Simulation summary

We ran transition-state theory on RPBE with r²SCAN+rVV10's prefactor on an isolated Cu adatom on a pseudomorphic Ru monolayer on Mo(110) (remark: not checked against measurements; the added element's arrangement is assumed) and found that its hop frequency per pathway in the easiest direction at 25 °C is 86000 s⁻¹, its hop frequency per pathway in the easiest direction at 100 °C is 3e+06 s⁻¹, its hop frequency per pathway in the easiest direction at 250 °C is 1.7e+08 s⁻¹ and its hop frequency per pathway in the easiest direction at 400 °C is 1.6e+09 s⁻¹.
When the second transition state in the aqueous cleavage of the Si-O bond of Si(OH)2-O in the ring Si(OH)2O(SiH2O) (a cluster model of strained SiO2) by HO2⁻ (keeping its O-O bond) (3 further explicit waters, etchant at 1 mol/L, associative path; at this point: Si-O breaks) is calculated with B3LYP-D4/C-PCM, the Si-O bond distance (bond to the leaving group) is 2.160 angstrom and the abs(ν_imag) is 167 cm⁻¹.
We ran rev-vdW-DF2 on HI on PF3/Ru(0001) at a precoverage of 2.9 PF3/nm² (1.02 nm² cell) and found that its q_Bader(ads) is 0.22 e, its work function change upon adsorption, ΔΦ is -0.50 eV and its highest harmonic wavenumber of the adsorbate is 1809 cm⁻¹.
We ran r2SCAN on an O atom (bonded to 4 In; 3.71 Å from the defect) at an O vacancy holding one H (charge +1; as H on metal; the missing O was bonded to 2 In and 2 Zn; nearest metals Zn at 1.8 Å, Zn at 2.0 Å, In at 2.1 Å, In at 3.0 Å and In at 3.7 Å) in amorphous In-Zn oxide (In:Zn = 2:1) (remark: not checked against measurements; a learned potential made the glass; includes a lasting rearrangement of the glass; without the cell's charged background, about 0.2 eV higher per unit of positive charge; with the core hole its sign may differ) and found that its initial-state O 1s binding energy relative to the average for oxygen in the defect-free film is -0.19 eV and its change in the atom's initial-state O 1s binding energy on introducing the defect is 0.05 eV.
We ran r2SCAN on Sb_Mg-doped MgZnO2 (Pmc21) at 6.25% site fraction, 1.3×10²¹ Sb/cm³ (ordered alloy, periodic array of neutral dopants, at the undoped r2SCAN lattice, site symmetry m) (remark: the same calculation in HSE06 missed its lab check; another form is close in energy, and other methods may prefer it) and found that its Δm*_opt/m*_opt due to SOC (rigid-band undoped host, same electron count) is 0.0 %.
We ran HSE06-D3(BJ) on r²SCAN+rVV10 geometries on a bilayer of GaSe-type Ga2SSe (S-Ga-Ga-Se from the bottom) on GaSe midway between AbbA BccB and AbbA CaaC stacking (sites lettered from the bottom, anions in capitals, strained to a common lattice) (remark: not checked against measurements) and found that its change in electrostatic potential from the bottom vacuum to the top vacuum is 215.5 mV.
When CH4 coadsorbed with a pre-existing CH3 adlayer (10.3 per nm²) on Si-terminated C54-TiSi2(111) (1.36 nm² cell) is calculated with rev-vdW-DF2 (remark: the surface itself rearranges; the layer rearranges into a lower form than its reference; the layer has a lower arrangement that the search missed; may include a further rebuilding of the surface), the C-H bond length of the adsorbed species is 1.10 angstrom.
We ran RPBE on r²SCAN+rVV10 geometries on an orthorhombic (Pca2_1) Hf0.5Zr0.5O2(001) ferroelectric capacitor with Ti-terminated TiN(111) electrodes at zero bias (8 cation planes thick, ordered alloy, rock-salt TiN strained to fit the film, single domain, polarization counted from cubic fluorite, with Ga in place of all the outermost cations and 1/2 O removed for each outermost cation at its top interface) (remark: not checked against measurements; an interface reacted; such voltages were far off in lab checks, mostly with the wrong sign) and found that its built-in bias from the top-minus-bottom electron barrier difference at zero electric displacement is 1.30 V.
We ran ωB97X-D3(BJ) on the gas-phase oxidative addition of N2H4 to the N,N'-dimethylacetamidinate complex Ir(Me-amd)(CO)2, forming Ir(Me-amd)(NH2)2(CO)2 (Me-amd: N,N'-dimethylacetamidinate) (remark: spin-contaminated) and found that its S(TS) − S(separated reactants) at 298 K and 1 bar on the singlet spin surface is -194.9 J/(mol K) and its change in zero-point energy on going from the free reactants to the singlet transition state is -0.9 kJ mol⁻¹.
When polar orthorhombic (Pca21) Hf0.5Zr0.5O2 with Ti on 12.5% of the cation sites ((111) film at 0% biaxial strain, one quasi-random Hf14Zr14Ti4O64 cell, uniform polarization reversal with oxygen crossing the cation planes, through Pbcm) is calculated with r²SCAN+rVV10 (remark: this method missed its lab check; real films switch at far lower fields), the forward-switching intrinsic Ec, from the steepest gradient of the energy–polarization path is 13.4 MV/cm and the intrinsic Ec from the steepest slope of the path (backward) is 13.9 MV/cm.
When cleavage through a sheet of As on Cu sites in the (100) plane of Cu (space group Fm-3m) (3.92 As per nm² or 1 per 4 primitive cells of the plane, neutral cell, cut between atomic planes 1.79 Å apart) is calculated with r²SCAN+rVV10 on r²SCAN geometries (remark: the same calculation in r2SCAN missed its lab check), the E_seg per As atom (bulk → relaxed cleavage surface, negative values weaken cohesion) is -1.24 eV and the relative change in relaxed cleavage energy compared with the pristine crystal is -19.1 %.
When Si-Ge bond breaking by HF2⁻(aq) in SiGe modeled as a SiF3-Ge(SiH3)3 cluster (3 further explicit waters, etchant at 1 mol/L, associative path) is calculated with r²SCAN-D4/SMD//B3LYP-D4 (remark: this method missed its lab check; the vibrations don't confirm a saddle; ωB97M-V's barriers for Ge and SiGe are far above those from measured etch rates), the effective activation Gibbs energy at 25 °C (maximum rise above the lowest preceding minimum, reactants included) is 20.3 kJ mol⁻¹ and the log10(k_Eyring/s⁻¹) per bond at 25 °C with 1 mol/L etchant is 9.2.
When the aqueous cleavage of the In-As bond of In(OH)2(H2O)-AsH2 (a cluster model of InAs) by HF (4 further explicit waters, etchant at 1 mol/L, a path on which the metal first binds the new group) is calculated with ωB97M-V/SMD//B3LYP-D4 (remark: this method missed its lab check; includes the metal's uptake of water; the metal may hold too few waters), the free energy of the pre-reaction complex with respect to the isolated reactants at 25 °C is -26.7 kJ mol⁻¹, the ΔG for forming the first intermediate, with the bond unbroken and a new non-water ligand on the metal, from the separate reactants at 25 °C is 3.9 kJ mol⁻¹, the Gibbs energy ΔG at 25 °C of transition state 2 (3 hydrogen transfers) referenced to infinitely separated reactants is 62.3 kJ mol⁻¹, the G_rel of intermediate 2 after coordination of a new non-water ligand to the metal and before bond cleavage (25 °C, reference: separated reactants) is 6.7 kJ mol⁻¹, the Gibbs free energy of TS3 (In-As bond cleavage) relative to the separated reactants at 25 °C is 12.9 kJ mol⁻¹ and the ΔG of the product complex vs. separated reactants (25 °C) is 3.3 kJ mol⁻¹.
We ran r²SCAN+rVV10 on a surface O atom (bonded to 2 Zr, and to Hf of the adsorbate; level with the adsorbate-free surface's top heavy atom; one of 2 alike) beside reacted Hf(NMe2)4 (turned into C8H26HfN4 (with H2 from the slab, on O)) on hydroxylated monoclinic ZrO2(001) surface (7.5 bridging OH/nm²) (coverage 0.93 per nm²) (remark: other products may be lower) and found that its minimum O–Zr bond length is 2.08 angstrom, its length of the longest oxygen–zirconium bond is 2.25 angstrom and its length of the O-Hf bond to the adsorbed species is 2.02 angstrom.
When Ga incorporated on the In sublattice in bixbyite In2O3 (space group #206) (in its lowest form at each charge) is calculated with HSE06 (remark: not checked against measurements), the relaxation volume in charge state +1 with the Fermi level at the valence band maximum is -6.3 Å3 and the ΔV_rel (q = +1, EF = EC) is -0.3 Å3.
When P-substituted beta-Ga2O3 (C2/m, Ga-site fraction 1.67%, dopant concentration 6.3×10²⁰ cm⁻³) (periodic array of neutral dopants, site beside 4 O, at the undoped r2SCAN lattice, site symmetry m) is calculated with r2SCAN (remark: not checked against measurements), the Δ_SOC(EF − EC) for the undoped host with rigid bands at the same electron concentration n is 0.000 eV.